Task: estimate the SevenNet-l3i5 (machine-learned potential) result for Al2B3GaN6 (space group No. 156) (+4.5% shear strain between [11-20] and [1-100]).
Answer: strain-induced change in total energy -6.381 meV per atom and shearing stress -5.560 GPa

Task: estimate the SevenNet-l3i5+D3(BJ) (machine-learned potential) result for 3R-tungsten disulfide (space group No. 160) (-2% biaxial strain in the (10-10) plane).
Answer: strain-induced change in total energy 5.479 meV per atom and average in-plane normal stress (+ tensile, − compressive) -2.620 GPa

Q: What does DFT (LDA) give for CdPbTe2 (space group No. 166) (+1.5% biaxial strain in the (0001) plane)?
A: The strain-induced change in total energy is 2.758 meV per atom and the average in-plane normal stress (+ tensile, − compressive) is 1.034 GPa.

Q: What does DFT-PBEsol give for ordered MgS0.5Se0.5 (space group No. 115) (+1% biaxial strain in the (001) plane)?
A: The strain-induced change in total energy is 0.632 meV per atom and the average in-plane normal stress (+ tensile, − compressive) is 0.410 GPa.